{"formula": "ScCoTiSi₂", "sg": "No. 12", "case": "(100)-plane biaxial strain: +2%", "xc": "r²SCAN", "calculated band gap Eg [eV]": 0.00}
{"formula": "Cs₅CoSeO₂", "sg": "No. 123", "xc": "evGW0@r2SCAN", "calculated band gap Eg [eV]": 0.71}
{"formula": "Sr8SnPbO12", "sg": "R-3", "xc": "HSE", "calculated band gap Eg [eV]": 3.75}
{"formula": "NbW2S3Te3", "sg": "Cm", "xc": "HSE06+D3(BJ)", "calculated band gap Eg [eV]": 0.00}
{"formula": "C₄H₅IN₂O", "sg": "No. 2", "case": "-4.5% biaxial strain parallel to (010), zero out-of-plane strain", "xc": "rVV10", "calculated band gap Eg [eV]": 3.10}
{"formula": "MgHg₃Se₄", "sg": "No. 7", "case": "+2% strain along [001], no Poisson relaxation", "xc": "HSE", "calculated band gap Eg [eV]": 0.54}
{"formula": "CSe₂", "sg": "No. 205", "case": "external pressure of 3 GPa", "xc": "vdW-DF2", "calculated band gap Eg [eV]": 2.19}
{"formula": "K2Li2SrP2", "sg": "R-3m", "case": "-1% biaxial strain in the (0001) plane", "xc": "GGA-PBEsol", "calculated band gap Eg [eV]": 0.00}
{"formula": "VCrB₄", "sg": "No. 51", "xc": "rVV10+SOC", "calculated band gap Eg [eV]": 0.00}
{"formula": "Si₂H₇NS", "sg": "No. 9", "xc": "evGW0@r2SCAN", "calculated band gap Eg [eV]": 5.18}
{"formula": "Cs₂S₅", "sg": "No. 12", "xc": "HSE", "calculated band gap Eg [eV]": 2.19}
{"formula": "RhNiPt₂Al₄", "sg": "No. 44", "case": "-2.4% axial strain in the [010] direction", "xc": "HSEsol", "calculated band gap Eg [eV]": 0.00}
{"formula": "Ca2MnI6", "sg": "P-31m", "case": "at 1 GPa", "xc": "DSH", "calculated band gap Eg [eV]": 4.87}
{"formula": "AgCuZnSiS₄", "sg": "No. 82", "xc": "r2SCAN50", "calculated band gap Eg [eV]": 5.17}
{"formula": "Y₂MoCo₂", "sg": "No. 71", "xc": "r²SCAN", "calculated band gap Eg [eV]": 0.00}
{"formula": "Ga₅Sb₂AsSe₃", "sg": "No. 25", "xc": "HISS", "calculated band gap Eg [eV]": 1.22}
{"formula": "B2 TiIr", "case": "external pressure of 12 GPa", "xc": "HSE", "calculated band gap Eg [eV]": 0.00, "lab value": "TiIr (phase not stated) at ambient pressure: band gap 0 eV (a metal, no gap)"}
{"formula": "BrI", "sg": "No. 63", "case": "(001)-plane biaxial strain: -1%", "xc": "optPBE-vdW", "remark": "doubtful: it relaxed to a cell whose proportions differ from the given one's by over 8%", "calculated band gap Eg [eV]": 1.12}
{"formula": "CTe₂", "sg": "No. 60", "case": "(001)-plane biaxial strain: +0.8%", "xc": "rVV10", "calculated band gap Eg [eV]": 0.63}
{"formula": "BaNa₂GeSSe₃", "sg": "No. 36", "xc": "HSE", "calculated band gap Eg [eV]": 2.83}
{"formula": "TaW₄MoAs₆", "sg": "No. 156", "case": "+1.6% strain along [0001], no Poisson relaxation", "xc": "r²SCAN", "calculated band gap Eg [eV]": 0.00}
{"formula": "BaYCuS₂Te", "sg": "No. 63", "xc": "HSE", "calculated band gap Eg [eV]": 1.28}
{"formula": "Fe2Mn", "sg": "Cmcm", "xc": "r²SCAN", "calculated band gap Eg [eV]": 0.00}
{"formula": "RbK₂Yb₃S₆", "sg": "No. 12", "xc": "HSE12", "remark": "doubtful: a missing or small moment may come from starting with too little spin, or none", "calculated band gap Eg [eV]": 0.00}
{"formula": "Cr₄HfSe₈", "sg": "No. 164", "xc": "HSE", "calculated band gap Eg [eV]": 0.00}
{"formula": "CuP2WSe6", "sg": "C2", "xc": "MVS", "remark": "doubtful: a missing or small moment may come from starting with too little spin, or none", "calculated band gap Eg [eV]": 0.00}
{"formula": "Mn₂IrAl₂B₂", "sg": "No. 65", "case": "in the Mn₂CoAl₂B₂ lattice", "xc": "GGA-PBEsol", "calculated band gap Eg [eV]": 0.00}
{"formula": "Sr₄BaO₅", "sg": "No. 87", "xc": "B1WC", "calculated band gap Eg [eV]": 3.84}
{"formula": "NbNi2Rh3Al2", "sg": "P3m1", "case": "on the lattice of NbNi2Cu3Al2", "xc": "vdW-DF-cx", "calculated band gap Eg [eV]": 0.00}
{"formula": "pyrochlore La₂Sn₂O₇", "case": "-3% strain along [001], no Poisson relaxation", "xc": "r²SCAN", "calculated band gap Eg [eV]": 3.63, "lab value": "unstrained La2Sn2O7 (cubic, Fd-3m): optical gap 3.93 eV (hydrothermal powder, 13 nm crystallites, from absorption edge, UV-vis diffuse reflectance)"}
{"formula": "C₄H₄TlI₃N₂", "sg": "No. 2", "case": "external pressure of 2 GPa", "xc": "HSE06+D3(BJ)", "calculated band gap Eg [eV]": 2.50}
{"formula": "ZnSnAsP", "sg": "No. 24", "case": "+3.6% strain along [100], no Poisson relaxation", "xc": "evGW@r2SCAN", "calculated band gap Eg [eV]": 0.89}